Task: estimate the r²SCAN result for FeLaC₂ (P4₁).
Answer: NN C–C separation 1.39 Å, nearest-neighbour Fe–C distance 1.98 Å and nearest-neighbour La–C distance 2.74 Å

Q: What does r2SCAN+rVV10 give for AmLiCs₂Br₆ (Fm3̄m)?
A: The nearest-neighbour Li–Br distance is 2.70 Å, the nearest-neighbour Am–Br distance is 2.84 Å and the nearest-neighbour Cs–Br distance is 3.91 Å.

Q: What does r²SCAN give for ZrHf₄Sc₄ (C2/m)?
A: The nearest-neighbour Sc–Zr distance is 3.04 Å, the nearest-neighbour Sc–Hf distance is 3.05 Å, the NN Hf–Hf separation is 3.06 Å and the NN Sc–Sc separation is 3.06 Å.

Task: estimate the r²SCAN result for Al₅Ag₆Mg (Cmmm).
Answer: nearest-neighbour Ag–Al distance 2.80 Å and nearest-neighbour Mg–Ag distance 2.86 Å

Task: estimate the r²SCAN result for Ga₂Fe₂Sc₂C (C2/m).
Answer: nearest-neighbour Fe–C distance 1.86 Å, nearest-neighbour Sc–C distance 2.32 Å and nearest-neighbour Fe–Ga distance 2.44 Å

Task: estimate the r²SCAN result for Mo₄BiCs₅O₁₆ (C2/c).
Answer: nearest-neighbour Mo–O distance 1.74 Å, nearest-neighbour Bi–O distance 2.20 Å and nearest-neighbour Cs–O distance 2.88 Å

Q: What does r²SCAN give for NiMn₃ (I4/mmm)?
A: The NN Mn–Mn separation is 2.56 Å and the nearest-neighbour Mn–Ni distance is 2.58 Å.

Q: What does r2SCAN+rVV10 give for Ba6Ag2Al (Fmmm)?
A: The nearest-neighbour Ba–Ag distance is 3.44 Å and the nearest-neighbour Ba–Al distance is 3.51 Å.

Task: estimate the r²SCAN result for Nb₂Si₂O₁₂S (Cc).
Answer: nearest-neighbour S–O distance 1.45 Å, nearest-neighbour Si–O distance 1.61 Å and nearest-neighbour Nb–O distance 1.86 Å

Task: estimate the r2SCAN+rVV10 result for Au₂AgNaBr₆ (P1).
Answer: nearest-neighbour Au–Br distance 2.47 Å, nearest-neighbour Ag–Br distance 2.62 Å and nearest-neighbour Na–Br distance 2.82 Å

Q: What does r2SCAN+U give for Ni₂SrF₆ (P3̄1m)?
A: The nearest-neighbour Ni–F distance is 2.01 Å and the nearest-neighbour Sr–F distance is 2.43 Å.

Task: estimate the r²SCAN result for TbPtSb (F-43m).
Answer: nearest-neighbour Pt–Sb distance 2.85 Å and nearest-neighbour Tb–Pt distance 2.85 Å